{"formula": "cubic Cu6LuO8", "sg": "Fm-3m", "xc": "DFT-r2SCAN", "ωp [eV]": 0.93, "Fermi-surface rms average of vF [×10⁵ m/s]": 2.20, "ρ0λ product [×10⁻¹⁶ Ω m²]": 135, "charge-current spin polarization Pj [%]": -48}
{"formula": "TaMo6", "sg": "I4/mmm", "xc": "DFT-r2SCAN", "PDOS(EF) of tantalum 5d orbitals per eV per atom of Ta": 0.28, "PDOS(EF) of molybdenum 4d orbitals per eV per atom of Mo": 0.33}
{"formula": "Ti2NbNi2", "sg": "P4/mbm", "xc": "DFT-r2SCAN", "unscreened free-electron (Drude) plasma energy [eV]": 3.17, "minimum Drude plasma frequency over polarization directions [eV]": 2.27, "lowest plasmon frequency [eV]": 16.24, "αs (opaque sample) [%]": 37, "visible light transmittance of a 10 nm film [%]": 19, "hyperbolic window width [eV]": 0.00}
{"formula": "monoclinic K3MoCl6 (tripotassium hexachloromolybdate)", "sg": "P2_1/c", "xc": "r2SCAN+U+rVV10 shifted to the HSE06 gap", "lowest photon energy with direct absorption coefficient α_dir ≥ 1 μm⁻¹ [eV]": 4.05, "calculated E_onset − Eg [eV]": 0.32, "lowest photon energy with direct absorption coefficient α_dir ≥ 10 μm⁻¹ [eV]": 5.03, "coefficient of direct absorption for 589 nm light [per μm]": 0.00, "ideal solar cell efficiency for a 0.5 μm thick absorber with direct absorption only [%]": 0.0}
{"formula": "orthorhombic AlBaGa2Ge", "sg": "Imm2", "xc": "DFT-r2SCAN", "EFG tensor eigenvalue Vzz for Ba [×10²¹ V/m²]": 3.35, "EFG asymmetry parameter η at the Ba site": 0.42, "Ba NQCC (absolute value) [MHz]": 19.1, "highest NQR transition frequency for Ba [MHz]": 9.84, "EFG tensor eigenvalue Vzz for Al [×10²¹ V/m²]": -1.21, "EFG asymmetry parameter η at the Al site": 0.42}
{"formula": "hexagonal Au2Cu3Sr", "sg": "P6/mmm", "xc": "DFT-r2SCAN", "ρλ along the worst axis [×10⁻¹⁶ Ω m²]": 17.4}
{"formula": "orthorhombic HgIn4Te3", "sg": "Pmn2_1", "xc": "r2SCAN+rVV10", "mean atomic volume [Å³/atom]": 37.3}
{"formula": "tetragonal AgBa2Ga4Sn3", "sg": "P-4m2", "xc": "DFT-r2SCAN", "ρλ along the worst axis [×10⁻¹⁶ Ω m²]": 68.2}
{"formula": "monoclinic Fe2Ge3O8", "sg": "C2/m", "xc": "r2SCAN+U", "effective mass of holes in the b direction [m₀]": 4.8}
{"formula": "orthorhombic Cu5LaPd7", "sg": "Imm2", "xc": "DFT-r2SCAN", "absorption cross section per unit volume of a small sphere in water from 400 to 700 nm [μm²/μm³]": 15, "absorption cross section per unit volume of a small sphere in water from 700 to 1350 nm [μm²/μm³]": 5.6}
{"formula": "orthorhombic Ir5RhSc6", "sg": "Cmmm", "case": "193Ir Mössbauer spectrum", "xc": "DFT-r2SCAN", "site-averaged isomer shift δIS (rel. to Ir metal) [mm/s]": 1.15}
{"formula": "tetragonal BiMg3", "sg": "I4/mmm", "xc": "DFT-r2SCAN", "absorption cross section per unit volume of a small sphere in water from 400 to 700 nm [μm²/μm³]": 12, "absorption cross section per unit volume of a small sphere in water from 700 to 1350 nm [μm²/μm³]": 3.9}
{"formula": "Pd4AuSn", "sg": "C2/m", "xc": "DFT-r2SCAN", "L* value": 81, "redness (a*)": 0.00, "b* coordinate in CIELAB colour space": 7, "chroma (C*ab)": 7}
{"formula": "orthorhombic Au9La3Pd2", "sg": "Immm", "xc": "DFT-r2SCAN", "mean atomic volume [Å³/atom]": 21.4}
{"formula": "Eu2AlTiO6", "sg": "P21/c", "xc": "DFT-r2SCAN", "ρλ along the worst axis [×10⁻¹⁶ Ω m²]": 219, "charge-current spin polarization Pj [%]": 100}
{"formula": "LiAsF6·3H2O", "sg": "P63mc", "xc": "r2SCAN+rVV10", "O 2p PDOS per atom integrated over occupied states": 5.0, "DOS-weighted average of E − E_VBM over occupied O 2p states [eV]": -2.97, "F 2p PDOS per atom integrated over occupied states": 5.5, "DOS-weighted average of E − E_VBM over occupied F 2p states [eV]": -3.45}
{"formula": "orthorhombic LaPt2Si", "sg": "Cmcm", "xc": "DFT-r2SCAN", "C11 [GPa]": 175, "C12 [GPa]": 110, "C13 [GPa]": 94.0, "C22 [GPa]": 186, "C23 [GPa]": 131, "C33 [GPa]": 182}
{"formula": "monoclinic Ca2Na3NbSe6", "sg": "C2/m", "xc": "r2SCAN+rVV10", "energy above the hull (EAH) [meV atom⁻¹]": 29, "atomisation energy per atom [eV per atom]": 4.09, "density [g/cm³]": 4.10}
{"formula": "rhombohedral N2NbTi4", "sg": "R-3m", "xc": "DFT-r2SCAN", "average imaginary part of the interband relative permittivity (800–2500 nm)": 41}
{"formula": "orthorhombic Hf6IrRh5", "sg": "Immm", "xc": "DFT-r2SCAN", "wavelength of the reflectance dip [nm]": 510, "R at the reflectance dip [%]": 30}
{"formula": "tetragonal Al7Ca2Cu", "sg": "P-4m2", "xc": "DFT-r2SCAN", "PDOS(EF) of calcium 3d orbitals per eV per atom of Ca": 0.27, "PDOS(EF) of copper 3d orbitals per eV per atom of Cu": 0.074, "PDOS(EF) of aluminum 3p orbitals per eV per atom of Al": 0.19}
{"formula": "tetragonal BaCrNa2O4", "sg": "I-42m", "xc": "r2SCAN+U", "DOS effective mass md* of the conduction band [m₀]": 8.4, "CB effective density of states at 300 K [cm⁻³]": 6.1e+20, "gap to the next-higher conduction band in the same spin channel [eV]": 0.00, "hole effective mass mp* [m₀]": 6.5, "hole DOS effective mass [m₀]": 8.6, "effective density of states for holes at T = 300 K [cm⁻³]": 6.3e+20}
{"formula": "Ca3Ag7Al2", "sg": "R-3m", "xc": "DFT-r2SCAN", "L* value": 90, "redness (a*)": 0.00, "b* coordinate in CIELAB colour space": 4, "chroma (C*ab)": 4}
{"formula": "rhombohedral InS (indium(II) sulfide)", "sg": "R-3m", "measured": "InS (Pnnm): formation enthalpy = -33 kcal/mol (298 K)", "xc": "DFT-r2SCAN", "heat of formation [eV per atom]": -0.60}
{"formula": "monoclinic Ni2PdSe6", "sg": "C2/m", "xc": "r2SCAN+rVV10", "Ni 3d PDOS per atom integrated over occupied states": 8.6, "band center ε_3d − EF of occupied Ni states [eV]": -2.84, "Pd 4d PDOS per atom integrated over occupied states": 8.8, "band center ε_4d − EF of occupied Pd states [eV]": -4.03, "Se 4p PDOS per atom integrated over occupied states": 4.3, "band center ε_4p − EF of occupied Se states [eV]": -3.74}
{"formula": "ZrIrCu4", "sg": "F-43m", "xc": "DFT-r2SCAN", "Zr 4d PDOS per atom integrated over occupied states": 3.3, "band center ε_4d − EF of occupied Zr states [eV]": -2.57, "Ir 5d PDOS per atom integrated over occupied states": 8.2, "band center ε_5d − EF of occupied Ir states [eV]": -2.31, "Cu 3d PDOS per atom integrated over occupied states": 9.7, "band center ε_3d − EF of occupied Cu states [eV]": -3.18}
{"formula": "tetragonal AgBi4Pt3Sr2", "sg": "P-4m2", "xc": "r2SCAN+rVV10", "DOS at EF [per eV per atom]": 0.33}
{"formula": "trigonal Al2La3NiO9", "sg": "P321", "xc": "r2SCAN+U", "PDOS(EF) of lanthanum 5d orbitals per eV per atom of La": 0.001, "PDOS(EF) of lanthanum 4f orbitals per eV per atom of La": 0.001, "PDOS(EF) of nickel 3d orbitals per eV per atom of Ni": 0.077, "PDOS(EF) of aluminum 3p orbitals per eV per atom of Al": 0.001, "PDOS(EF) of oxygen 2p orbitals per eV per atom of O": 0.019}
{"formula": "monoclinic IrLa6Rh2Te3", "sg": "C2/m", "xc": "r2SCAN+rVV10", "R at λ = 450 nm [%]": 46, "R at λ = 550 nm [%]": 40, "R at λ = 633 nm [%]": 36, "R at λ = 650 nm [%]": 33}
{"formula": "triclinic C13H11NO5S", "sg": "P-1", "xc": "r2SCAN+rVV10", "energy above the hull (EAH) [meV atom⁻¹]": 268, "atomisation energy per atom [eV per atom]": 5.05, "density [g/cm³]": 1.59}
{"formula": "monoclinic In2S5", "sg": "Cc", "xc": "r2SCAN+rVV10", "electron effective mass along the b axis [m₀]": 0.29, "electron effective mass at 2° from [10−1] [m₀]": 0.35, "effective mass of electrons at an angle of 21° to the normal of the (100) plane [m₀]": 0.45}
{"formula": "tetragonal MnNi5", "sg": "P4/mmm", "xc": "DFT-r2SCAN", "mean atomic volume [Å³/atom]": 10.9}